Calculations on Sn2Zn2GeO8 (100) (space group C2/m) (d_slab = 5.2 Å) with MACE-MPA-0 (machine-learned potential) yield an E_surf of 0.27 J/m2.
Calculations on PoSbBr (space group P3m1) with PET-MAD-S 1.6+D3(BJ) (machine-learned potential) yield a second-order elastic constant C44 of 16.74 GPa and a Voigt-Reuss-Hill Poisson ratio ν_VRH of 0.298.
With DFT-HSE06, we obtain for TlNa2PS4 (100) (space group I-42m) (d_slab = 3.5 Å) an ionisation energy of 6.14 eV.
Calculations on the neutral V_{O} defect (next to 1 Ca, 1 Mn and 1 W) in double perovskite WMnCa2O6 (40-site supercell, all Δμ = 0 relative to the elemental phases) with r2SCAN+rVV10 (remark: not the ground state; doubtful: it includes the strain energy of another functional's geometry) yield an energy of formation of 6.40 eV.
Calculations on Pt4Ni2Fe3 (space group Imm2) with DFT-r2SCAN (remark: doubtful: it includes the strain energy of another functional's geometry) yield a heat of formation of -0.25 eV per atom.
With RPA@r2SCAN, we obtain for Rh4Ti4AsP3 (space group P-43m) a formation energy referenced to the F-43m phases of TiRhAs and TiRhP of 1.622 meV per atom.
With DFT-HSE06, we obtain for a (001) surface slab of CeTeCl (approximately 8 Å thick, with O on the outermost Te sites) (remark: doubtful) a theoretical band gap of 2.43 eV.
With TM, we obtain for the Se_{As} defect (site 7 of 7) in AlGa5InAs7 (space group Cm) (1/21 substitution) (remark: doubtful: it includes the strain energy of another functional's geometry) an energy of substitution of 0.56 eV.
With HLE16, we obtain for Cd3SnSe4 (space group I-42m) an electron band mass of 0.81 m_0.
Calculations on In6Mg2SrBa (space group C222) with PET-OMat-S (machine-learned potential) yield a bulk modulus K of 34 GPa.
With DFT-HSE06, we obtain for Cd5SSe4 (100) (space group I-4) (d_slab = 14.3 Å) an E_surf of 0.62 J/m2.
With r2SCAN+rVV10, we obtain for Cs2MgPb (space group Cmcm) a theoretical widest DOS gap near the Fermi level E_F of 0.387 eV and a theoretical E_LUMO − E_HOMO of 0.387 eV.
Calculations on Pt substituting for Cd in zinc-blende CdTe (space group F-43m) (1 in 16) with DFT-HSE06 (remark: doubtful: it includes the strain energy of another functional's geometry) yield an energy of substitution of 2.06 eV.
With DFT-r2SCAN, we obtain for the Ce_{Y} defect in yttrium orthovanadate (YVO4) (space group I41/amd) (1/6 substitution) an energy of substitution of 0.55 eV.
Calculations on the neutral V_{Ca} defect in Rh3Ca2P (space group R-3m) (periodic cell with 24 atoms) with DFT (LDA) yield a density of states within about 0.4 eV of the Fermi energy of 0.558 states/eV per atom.
Calculations on the Se_{N} defect (next to 4 W) in WTaN2 (space group P3m1) (x_Se = 25%) with DFT-PBEsol yield a density of states within about 0.4 eV of the Fermi energy of 0.458 states/eV per atom.
Calculations on a neutral O interstitial in Ti2InS (space group R3m) (28-atom cell) with DFT-HSE06 yield a density of states within about 0.4 eV of the Fermi energy of 0.493 states/eV per atom.
Calculations on the Ge_{S} defect (site 3 of 6) in HP2-silicon disulfide (1/24 substitution) with MS1 yield a theoretical widest DOS gap near the Fermi level E_F of 2.321 eV and a theoretical E_LUMO − E_HOMO of 2.321 eV.
Calculations on the (11-20) surface of Zr4SiC2P (space group P-6m2) (5.0 Å film) with HSE12 yield a workfunction of 3.35 eV.
Calculations on Ag2ThNa2Se4 (space group C2/m) with SevenNet-0 (machine-learned potential) yield a heat of formation of -1.03 eV per atom.
Calculations on AgYSrSSe2 (110) (space group Cmcm) (d_slab = 11.8 Å) with DFT-r2SCAN yield an ionisation energy of 5.23 eV.
With DFT-HSE06, we obtain for the Ga_{Au} defect (next to 9 Au and 3 Sn) in ζ′-SnAu5 (1/20 substitution) (remark: doubtful) an energy of substitution of -0.09 eV.
Calculations on Ga4Ni3Sr3 (11-20) (space group R3m) (d_slab = 20.5 Å) with DFT-PBEsol yield an E_surf of 1.10 J/m2.
Calculations on a (101)-oriented surface of cesium hydrosulfide (CsHS) (space group I4/m) (d_slab = 6.0 Å) with rMS-RPBEl yield an ionisation energy of 4.39 eV.